First-principles data

Task: estimate the r²SCAN, with independent particles result for W$_{3}$Si$_{4}$ (No. 139).
Answer: k$_{film}$(365 nm) 2.23 and film RI at 365 nm 3.85

Task: estimate the r²SCAN+U result for a (1 1 $\bar{1}$)-oriented nickel metavanadate surface (No. 14).
Answer: E$_{surf}$ 0.6 J m-2

Task: estimate the DFT (r2SCAN) result for Lu$_{3}$GaO$_{6}$ (No. 148).
Answer: bulk modulus K 173 GPa

Task: estimate the DFT (r2SCAN) result for mercury(II) hydroxide fluoride (No. 19).
Answer: magnetic moment per atom 0.0 μB/atom